{"compound": "NiCu3", "space_group": "Cmmm, #65", "system": "under biaxial strain of -2.4% in the (100) plane", "method": "EAM (force field)", "energy difference ΔE with respect to the unstrained lattice [meV atom⁻¹]": 11.83, "mean in-plane normal stress in the tension-positive convention [GPa]": -6.896}
{"compound": "MoSi", "space_group": "P213, #198", "system": "under biaxial strain of +1.2% in the (110) plane", "method": "SevenNet-0 (machine-learned potential)", "energy difference ΔE with respect to the unstrained lattice [meV atom⁻¹]": 2.394, "mean in-plane normal stress in the tension-positive convention [GPa]": 2.173}
{"compound": "InTeI", "system": "2D form, +1.5% uniaxial strain along the shortest lattice vector", "method": "RPBE", "energy difference ΔE with respect to the unstrained lattice [meV atom⁻¹]": 0.770, "in-plane uniaxial stress (+ tensile, − compressive) [N/m]": 0.277}
{"compound": "WSSe", "space_group": "R3m, #160", "system": "under biaxial strain of -0.75% in the (0001) plane", "method": "PBE+D3(BJ)", "energy difference ΔE with respect to the unstrained lattice [meV atom⁻¹]": 1.830, "mean in-plane normal stress in the tension-positive convention [GPa]": -2.045}
{"compound": "Ba2TiSnO6", "space_group": "Pmm2, #25", "system": "under biaxial strain of -1.2% in the (100) plane", "method": "MACE-MPA-0 (machine-learned potential)", "energy difference ΔE with respect to the unstrained lattice [meV atom⁻¹]": 3.129, "mean in-plane normal stress in the tension-positive convention [GPa]": -3.083}
{"compound": "lonsdaleite (carbon)", "space_group": "P63/mmc, #194", "system": "under biaxial strain of -1.5% in the (10-10) plane", "method": "AIREBO (force field)", "energy difference ΔE with respect to the unstrained lattice [meV atom⁻¹]": 11.23, "mean in-plane normal stress in the tension-positive convention [GPa]": -22.12}
{"compound": "vanadium monoselenide", "space_group": "Cmcm, #63", "system": "under biaxial strain of +3% in the (001) plane", "method": "MACE-MPA-0 (machine-learned potential)", "remark": "doubtful: it relaxed to a cell whose proportions differ from the given one's by over 8%", "energy difference ΔE with respect to the unstrained lattice [meV atom⁻¹]": 7.458, "mean in-plane normal stress in the tension-positive convention [GPa]": 2.197}
{"compound": "PtCoO2", "space_group": "R-3m, #166", "system": "under biaxial strain of -0.75% in the (0001) plane", "method": "PET-MAD-S 1.6 (machine-learned potential)", "energy difference ΔE with respect to the unstrained lattice [meV atom⁻¹]": 1.968, "mean in-plane normal stress in the tension-positive convention [GPa]": -4.023}
{"compound": "TaSbO5", "space_group": "P2/m, #10", "system": "under biaxial strain of +0.8% in the (001) plane", "method": "r2SCAN", "remark": "doubtful: it includes the strain energy of another functional's geometry", "energy difference ΔE with respect to the unstrained lattice [meV atom⁻¹]": 6.293}
{"compound": "ordered W0.5Mo0.5Si2", "space_group": "P2, #3", "system": "under biaxial strain of +3% in the (001) plane", "method": "revPBE", "remark": "doubtful: it includes the strain energy of another functional's geometry", "energy difference ΔE with respect to the unstrained lattice [meV atom⁻¹]": 7.519}
{"compound": "ordered Cd0.5Zn0.5S0.5Se0.5", "space_group": "P3m1, #156", "system": "under biaxial strain of -3% in the (0001) plane", "method": "PET-OMAD-S (machine-learned potential)", "energy difference ΔE with respect to the unstrained lattice [meV atom⁻¹]": 13.53, "mean in-plane normal stress in the tension-positive convention [GPa]": -3.215}
{"compound": "CuAu-ordered Al0.5In0.5As", "space_group": "P-4m2, #115", "system": "[110] axis strained by +1.6%, remaining dimensions unchanged", "method": "PET-OMAD-S (machine-learned potential)", "energy difference ΔE with respect to the unstrained lattice [meV atom⁻¹]": 1.639, "uniaxial stress (tension positive) [GPa]": 1.316}